DFT results

Within HSE06+D3(BJ), rhombohedral SnS2 in R-3m, No. 166 is found to have a computed VBM–CBM gap of 2.28 eV. Experimentally, SnS2 (CdI2 type, P-3m1) has a band gap of 2.21 eV (single crystal, 300 K, indirect, allowed transitions, optical absorption).

Within HSE06 hybrid DFT, BiY2FeO6 in R3 (remark: not the ground state) is found to have an incompressibility of 141 GPa.

triclinic ZnCu2Al2Te6 in P1, No. 1 was studied in HSE06 hybrid DFT, where its computed VBM–CBM gap equals 0.00 eV.

cubic Rb2CuRhF6 in Fm-3m, No. 225 was studied in M08-SO, where its computed VBM–CBM gap equals 6.26 eV.

Within TM, rhombohedral As2Ga2S3Te3 in R3m, No. 160 (+0.5% (0001) biaxial strain) is found to have a computed VBM–CBM gap of 0.00 eV.

Within HSE06 hybrid DFT, tetragonal BaEuCu2Se2F2 in P4mm, No. 99 is found to have a largest on-site spin moment of 6.717 Bohr magnetons.

tetragonal Ni5Mn2Sb in I4/mmm, No. 139 was studied in MACE-MPA-0 (machine-learned potential), where its mean atomic volume equals 12.5 Å³ per atom.

Within r2SCAN+rVV10, C6H16I2N2Pd in C2/c is found to have a hole effective mass (harmonic mean over directions) of 2.390 m0.